loss of cyclopentadienyl from Al(CH3CH(CH2)CH3)2(Cp)* to give Al(CH3CH(CH2)CH3)2* and (Cp)* on the Al termination of NiAl(100) by harmonic transition-state theory on r2SCAN+rVV10//rev-vdW-DF2 (remark: the same calculation in rev-vdW-DF2 missed its lab check on barriers; the barrier may be far too high, as the path may not begin at the reactant's lowest pose; the path may not begin at the reactant's pose) => log10 k_b (s⁻¹ per site, unit coverages) at 300 °C -5.6, log10 of the reaction probability per gas-surface collision at 300 °C 0.0
SiBrI2 on ZrSi2(021) (axes c < a < b), Si termination by rev-vdW-DF2 (remark: some starts fell apart, so it may be short-lived) => shortest bond from adsorbate Si to surface Si 2.31 Å, smallest bond length between I of the adsorbate and Zr of the surface 3.29 Å, Br–Si bond length in the adsorbate 2.24 Å, Si–I bond length in the adsorbate 2.55 Å
amorphous In-Zn-O with In:Zn = 1:5, Zn atom (bonded to 4 O at 1.93 to 2.09 Å), defect-free, melt-quenched sample 6 by HSE06 on r2SCAN geometries (remark: such values missed their lab check; a learned potential made the glass) => ⁶⁷Zn NQCC (C_Q) -17.6 MHz
Al2O3/Al0.25Ga0.75N(0001) interface with a nearby aluminum vacancy, 4.1 Å inside Al0.25Ga0.75N from its N-polar (000-1) interface with Al2O3 (interface 2), bonded to 4 N by hybrid DFT (HSE06) (remark: one site in one model; the defect moves or rebonds away from this site; this method missed its lab check) => one third of the trace of the 14N hyperfine tensor A, atom with the most spin, charge state +2 55.2 MHz
molybdenum (110) with 0.5 monolayer of adsorbed oxygen in threefold hollow sites, forming a (2×1) superstructure, one impact of a neutral 25 eV Kr atom, incident along the normal, on a line that passes 0.97 Å from Mo 0.1 Å below the top and 1.70 Å from Mo at the top, slab at 0 K, at the moment of the greatest force on the projectile by r2SCAN+rVV10 on r2SCAN geometries (remark: not checked against measurements; one trajectory, not a mean) => E_pot relative to the resting slab plus the isolated projectile 12.15 eV
cubic yttria (No. 206), Ge–N complex (Ge_{Y}–N_{O}), charge +3, C1 symmetry, local vibrational mode: the 2nd highest of 2, mainly a stretch of Ge-N by PBEsol at r2SCAN's lattice (remark: its lab check passed, but had no case like this; may lie within the host's longitudinal optical band) => ω_harm 619 cm⁻¹
HfZrO4 (HZO) (No. 7), Al–Ta complex (Al_{Hf}–Ta_{Hf}), polar orthorhombic phase, Hf and Zr in alternate (001) planes, charge -1, spin 1/2, about C1 symmetry, nucleus: O with 1 Ta at 2.11 Å, 2 Zr at 2.13 to 2.27 Å and 1 Hf at 2.27 Å, 2.11 Å from the atom with the most spin by DD-PBE0 on HSE06 geometries => ¹⁷O isotropic hyperfine coupling constant 1.33 MHz, anisotropic ¹⁷O hyperfine coupling constant b (A∥ = a + 2b) -3.43 MHz, ¹⁷O nuclear quadrupole coupling e²Qq/h 0.89 MHz, N↑ − N↓ in the atom's Voronoi cell 0.041 electrons
W-O bond breaking by acid hydrolysis (H3O⁺, aqueous) in the WO2(OH)-OWO2OH cluster model of WO3, no additional explicit waters, 1 M etchant, hydrolysis path by PBE0-D3(BJ)/SMD//B3LYP-D4 (remark: this method missed its lab check; rough, as its top isn't a saddle; the metal has fewer neighbors than in many solids, so may react far more easily than its film; the metal may hold too few waters; with so few waters the barrier may be far off; ωB97M-V's barriers on metals are below measured ones; forms with a further bridge, which can be much lower, were left out) => Gibbs energy of activation at 25 °C taken as the largest increase from the reactants or any preceding minimum 37.2 kJ/mol, log10 of the reaction rate per bond in 1/s from the Eyring equation at 25 °C with 1 M etchant 6.3
Ir(acac)3* → Ir(CH3C(O)CC(CH3)O)(acac)2* + H* step on iridium (211) bearing 5.5 adsorbed NH per nm², 1.82 nm² cell, acac: acetylacetonate by harmonic transition-state theory on rev-vdW-DF2 (remark: this method missed its lab check on clean surfaces' barriers; the layer rearranges into a higher form than its reference, and a lower one may exist; the search may have missed a lower arrangement of the layer; any barrier to entering the layer is left out; may be too fast, as any rise to the separated fragments isn't counted) => log10(reaction probability per collision from the gas) at 300 °C, site blocking by the layer ignored -3.6
reaction Ta(CH3O)N* + H* → TaN* + CH3OH* on N-terminated ε-TaN(10-11) by harmonic transition-state theory on RPBE//rev-vdW-DF2 (remark: a much lower path may exist) => log10 of the forward rate constant in s⁻¹ at 200 °C, per site at unit coverages -21.4, log10 of the forward rate constant in s⁻¹ at 300 °C, per site at unit coverages -15.5, log10 of the forward rate constant in s⁻¹ at 400 °C, per site at unit coverages -11.4, log10 k_b (s⁻¹ per site, unit coverages) at 300 °C 3.7
Ge(111):H (one H per top Ge atom) after 4.8 nm⁻² of the H is displaced by Cl, removal of one surface atom as GeCl2(g), 1.25 nm² surface cell by RPBE//r2SCAN+rVV10 (remark: not checked against measurements; an upper bound) => removal energy at the easiest site found, with any ligands taken from the surface 2.02 eV
gaseous ZnClI, name: chloroiodozinc by binary-encounter-Bethe (BEB) theory on G0W0 levels//ωB97X-D3(BJ) (remark: not checked against measurements) => total electron impact ionisation cross-section at 12 eV 0.585 Å², total electron impact ionisation cross-section at 15 eV 2.53 Å², total electron impact ionisation cross-section at 20 eV 5.25 Å², total electron impact ionisation cross-section at 30 eV 8.69 Å², total electron impact ionisation cross-section at 50 eV 11.1 Å², total electron impact ionisation cross-section at 70 eV 11.3 Å²